Within r²SCAN, CuGaAl4 (space group I41/amd, tetragonal) is found to have a volume of 17.0 Å³/atom.